Computed values

r2SCAN meta-GGA run on Ca₂Co₁₂P₇ (0001) (P6̄), CaCo₆P₃ termination above CaCo₆P₄ finished: E_vac − EF = 3.97 eV
r²SCAN with HSE06 band edges run on KZn₂(BO₃)Cl₂ (R32), substitutional sulfur on the chlorine site (remark: further charges may be stable) finished: emission FWHM at room temperature for hole capture in charge state -1 = 0.54 eV
r2SCAN meta-GGA run on Co₃Sn₂ (Pnma), neutral cobalt vacancy, site 4c at 0.09 0.25 0.12, Co-rich finished: defect formation energy = -0.37 eV
HSE06 hybrid DFT run on Nd₂TeS₂ (101̄0) (P3̄m1), a half-occupied layer of Te termination above NdS, from the bulk band edges (remark: 4f levels left out) finished: E_vac − E_VBM = 5.86 eV